Simulation summary

Formula  Case  Method  Remark  Result
V_O + NH near the interface of a-SiO2 on a-InGaZnO4 (model no. 2)  2.3 Å into the a-InGaZnO4 from interface 1  TASK  one site in one model; the glass itself may hold the carrier; the passivant doesn't stay bonded at the defect; the defect moves or rebonds away from this site; includes a wider rearrangement of the stack; an unsure charge correction; the same calculation in HSE06 missed its lab check  +6/+5 CTL referenced to the VBM of amorphous InGaZnO4 0.40 eV; +5/+2 CTL referenced to the VBM of amorphous InGaZnO4 0.62 eV; +5/0 CTL referenced to the VBM of amorphous InGaZnO4 0.58 eV
substitutional Pb on the Sn site in freestanding 1T-SnSe2 monolayer  -  rev-vdW-DF2  a lower bound, as the guest's own compounds aren't counted; not checked against measurements  E_f (q = 0, Sn-rich, μ_Pb = μ(fcc Pb)) 1.04 eV; E_f (q = 0, Se-rich, μ_Pb = μ(fcc Pb)) 0.23 eV
Au_i in amorphous Ru70Ta30  starting positions at the largest voids, after relaxation, mean over sites  RPBE on r2SCAN geometries  not checked against measurements; a learned potential made the glass  heat of solution relative to bulk Au 0.54 eV; E_sol(TS) of the lowest-barrier hop, ref. bulk Au 2.38 eV
clean RuAl(110) surface  ordered monolayer of the phosphonic acid C6H2F5O3P (R-PO(OH)2 → RPO3H* + ½ H2, R = pentafluorophenyl), 2-molecule cell, 3.19 molecules/nm²  rev-vdW-DF2  not checked against measurements; r2SCAN+rVV10's magnetism here may be an artefact  energy of reaction per attached molecule starting from the unfunctionalised substrate and the gas (negative if downhill) -2.30 eV; ΔE_rxn per unit area (vs uncoated surface + gas, negative if exothermic) -7.3 eV/nm²; φ (uncoated substrate) 4.96 eV